Calculated properties

compound  system  functional  remark  C_Q(¹⁷O) [MHz]  EFG tensor asymmetry
a-InGaZnO₄ (cooling rate 270 K/ps)  O atom (bonded to 1 In, 2 Ga and 1 Zn; 2.51 Å from the defect) at an O vacancy holding two H (charge 0; as two H on metals; the missing O was bonded to 2 In and 2 Zn; nearest metals Zn at 1.8 Å, Zn at 2.0 Å, In at 2.2 Å, Ga at 3.4 Å and Ga at 3.5 Å)  r2SCAN  such values missed their lab check; a learned potential made the glass; includes a lasting rearrangement of the glass  2.33  0.61